Computed values

Crystal, Case, Theory, Remark, Result
clean m-ZrO2(-111), "C atom (in CH3S; bonded to 3 H and S) of reacted MeSH (split into CH3S (on Zr) and H (on O)), adsorbed at a surface density of 0.75 × 10¹⁴ per cm²", r2SCAN+rVV10, other products may be lower, shortest C–H bond 1.09 Å; length of the longest carbon–hydrogen bond 1.10 Å; bond length d(C-S) 1.82 Å; vertical offset Δz from the highest non-H atom of the pre-adsorption surface 1.9 Å
(010) β-Ga2O3 hydroxylated to 5.8 bridging and 5.8 terminal OH/nm², "C atom (in C2H6Al; bonded to 3 H and Al; C-Al 1.99 Å) of the adsorbed product of the step O-H* + AlMe3 → O-AlMe2* + CH4, adsorbed at a surface density of 0.73 × 10¹⁴ per cm²", r2SCAN+rVV10, the product may have lower forms, shortest C–H bond 1.09 Å; length of the longest carbon–hydrogen bond 1.11 Å; vertical offset Δz from the highest non-H atom of the pre-adsorption surface 0.6 Å
bare Ag(111), "C atom (in C2H5; bonded to 3 H and C) of the adsorbed product of the step ZnEt2 → ZnEt* + Et*, coverage 0.87 per nm²", r2SCAN+rVV10, the product may have lower forms, shortest C–H bond 1.09 Å; length of the longest carbon–hydrogen bond 1.10 Å; internuclear distance of the carbon-carbon bond 1.52 Å; vertical offset Δz from the highest non-H atom of the pre-adsorption surface 3.0 Å
clean Al(111), "C atom (bonded to 3 H and N; one of 6 alike) of intact adsorbed ZrCp(NMe2)3, adsorbed at a surface density of 0.91 × 10¹⁴ per cm²", r2SCAN+rVV10, "partly dissociated, with a bond stretched by over 18%", shortest C–H bond 1.09 Å; length of the longest carbon–hydrogen bond 1.10 Å; bond length d(C-N) 1.46 Å; vertical offset Δz from the highest non-H atom of the pre-adsorption surface 3.8 Å
"amorphous Si2N2O with 1.7 NH2, 3.4 OH and 3.4 NH per nm²", "C atom (bonded to 3 H and Al; one of 2 alike) of intact adsorbed AlMe2Cl, coverage 0.85 per nm²", r2SCAN+rVV10, "one small patch, and a learned potential made the glass; the surface is metastable, as it has a lower form", shortest C–H bond 1.09 Å; length of the longest carbon–hydrogen bond 1.10 Å; bond length d(C-Al) 1.95 Å; vertical offset Δz from the highest non-H atom of the pre-adsorption surface 1.1 Å
bare Ir(111), "C atom (in C2H5; bonded to 3 H and C; one of 2 alike) of reacted GaEt3 (split into C2H5Ga (on Ir) and 2 × C2H5 (on Ir)), coverage 0.98 per nm²", r2SCAN+rVV10, other products may be lower, shortest C–H bond 1.09 Å; length of the longest carbon–hydrogen bond 1.10 Å; internuclear distance of the carbon-carbon bond 1.52 Å; vertical offset Δz from the highest non-H atom of the pre-adsorption surface 3.0 Å
Ru(0001) surface with a monolayer of hydrogen adsorbed at fcc hollow sites, "C atom (in a molecule with no bond to the surface; bonded to 2 H, N and C; one of 2 alike) of intact adsorbed trimethyl(pyrrolidino)silane, adsorbed at a surface density of 0.99 × 10¹⁴ per cm²", r2SCAN+rVV10, -, shortest C–H bond 1.09 Å; length of the longest carbon–hydrogen bond 1.10 Å; bond length d(C-N) 1.47 Å; internuclear distance of the carbon-carbon bond 1.53 Å; vertical offset Δz from the highest non-H atom of the pre-adsorption surface 3.9 Å
clean Si0.5Ge0.5(100)-p(2×2) with buckled dimers, "C atom (in C2H6N; bonded to 3 H and N; one of 2 alike) of reacted HfCp(NMe2)3 (split into C9H17HfN2 (on Ge) and C2H6N (on Si)), adsorbed at a surface density of 0.82 × 10¹⁴ per cm²", r2SCAN+rVV10, one random arrangement of the alloy; other products may be lower, shortest C–H bond 1.09 Å; length of the longest carbon–hydrogen bond 1.10 Å; bond length d(C-N) 1.45 Å; vertical offset Δz from the highest non-H atom of the pre-adsorption surface 1.6 Å
amorphous InGaZnO4 with 6.9 OH groups/nm², "C atom (in C2H7O3Sn; bonded to 3 H and O; one of 2 alike) of the adsorbed product of the step O-Sn(OMe)3* + H2O → O-Sn(OH)(OMe)2* + MeOH (earlier: Sn(OMe)4 monomer binds at O-H and loses OMe as MeOH), adsorbed at a surface density of 0.86 × 10¹⁴ per cm²", r2SCAN+rVV10, "one small patch, and a learned potential made the glass; the surface is metastable, as it has a lower form; the product may have lower forms", shortest C–H bond 1.09 Å; length of the longest carbon–hydrogen bond 1.10 Å; bond length d(C-O) 1.43 Å; vertical offset Δz from the highest non-H atom of the pre-adsorption surface 0.1 Å
clean Rh(111), "C atom (bonded to 3 H and C) of intact adsorbed Pt(MeCp)Me3, adsorbed at a surface density of 1.01 × 10¹⁴ per cm²", r2SCAN+rVV10, "partly dissociated, with a bond stretched by over 18%", shortest C–H bond 1.09 Å; length of the longest carbon–hydrogen bond 1.10 Å; internuclear distance of the carbon-carbon bond 1.51 Å; vertical offset Δz from the highest non-H atom of the pre-adsorption surface 2.9 Å
"bare Ge(100), with buckled dimers (p(2×2))", "C atom (in C2H6N; bonded to 3 H and N; one of 2 alike) of reacted Ta(NMe2)5 (split into C8H24N4Ta (on Ge) and C2H6N (on Ge)), coverage 0.78 per nm²", r2SCAN+rVV10, other products may be lower, shortest C–H bond 1.09 Å; length of the longest carbon–hydrogen bond 1.11 Å; bond length d(C-N) 1.45 Å; vertical offset Δz from the highest non-H atom of the pre-adsorption surface 1.3 Å
pristine C54 TiSi2(001), "C atom (bonded to 3 H and C; 2.7 Å above the adsorbate-free surface's top heavy atom) of intact adsorbed W(NtBu)2(NMe2)2, adsorbed at a surface density of 0.64 × 10¹⁴ per cm²", r2SCAN+rVV10, "the thin slab distorts; the surface is metastable, as it has a lower form; partly dissociated, with a bond stretched by over 18%; a bond of the surface opens", shortest C–H bond 1.09 Å; length of the longest carbon–hydrogen bond 1.11 Å; internuclear distance of the carbon-carbon bond 1.54 Å